Calculated properties

Ca-La-Ni compound CaLa<sub>12</sub>Ni<sub>6</sub> in No. 204 | r2SCAN+rVV10 | density 6.23 g/cm³ | energy above competing phases 31 meV/atom | cohesive energy 4.50 eV/atom | states at Fermi level 1.29 per eV per atom
AlBBaF<sub>2</sub>O<sub>3</sub> in No. 190 | DFT-r2SCAN | bulk modulus 79 GPa
MgPtO<sub>3</sub> (magnesium platinum oxide) in No. 148 | DFT-r2SCAN | formation energy -1.58 eV/atom
AgHoSSe in No. 156 | r2SCAN+rVV10 (remark: 4f moments left out) | net magnetic moment 0.00 μB/atom
Zr3GeO8 in I-42m | DFT-r2SCAN (remark: without LO-TO splitting) | highest zone-center phonon frequency 763 cm-1
α-Mg<sub>2</sub>O<sub>4</sub>Si | DFT-r2SCAN | bulk modulus 132 GPa; vs experimental value: bulk modulus = 128 GPa (orthorhombic, polycrystal, 293 K)
Bi<sub>3</sub>S<sub>6</sub>Sb in No. 11 | G0W0 with spin-orbit coupling | theoretical band gap 1.54 eV
Mg8Sc15AlO32 in R-3m | DFT-r2SCAN | Debye mean of the sound speeds 5.32 km/s | highest sound speed in any direction 9.09 km/s | lowest sound speed in any direction 4.09 km/s | acoustic impedance of a polycrystal 30.7 MRayl | least lattice thermal conductivity at 300 K by Cahill's model 1.43 W/(m K)
Cu<sub>2</sub>Se<sub>3</sub>SiTeZn in No. 8 | r2SCAN+rVV10 | formation energy -0.39 eV/atom
V-Fe-Ga compound V<sub>9</sub>Fe<sub>3</sub>Ga<sub>4</sub> in No. 6, (010) slab | DFT-r2SCAN | surface energy 2.20 J/m2
Sc<sub>2</sub>AlHf<sub>2</sub>N<sub>3</sub> (scandium aluminum hafnium nitride) in No. 194, neutral V<sub>Al</sub>, Al-rich limit | DFT-r2SCAN | formation energy 3.45 eV
Sr2IrNbO6 in C2/m | DFT-r2SCAN | volume 12.6 Å³/atom